According to MACE-MPA-0 (machine-learned potential), Cu3 Ni2 Pt1 (space group No. 166) has a K0 of 163 GPa.

At the HSEsol level, a (100) slab of Bi1 Li1 Sr1 (space group No. 62) (thickness t = 8.1 Å) (remark: doubtful: it includes the strain energy of another functional's geometry) shows an E_surf of 0.8 J m⁻².